First-principles data

With PBEsol + Boltzmann transport with a constant mean free path, we obtain for BaMgSi [P4/nmm] (after r2SCAN structural relaxation) (remark: the same calculation in r2SCAN missed its lab check; the mean Hall coefficient's sign depends on the scattering that is assumed; so anisotropic that a polycrystal's value can lie far from the mean) an apparent charge-carrier density from the modulus of the mean Hall constant at 295 K of 0.699 ×10²² cm⁻³ and a Hall mobility μH at 295 K per nanometer of mean free path of 0.793 cm² V⁻¹ s⁻¹.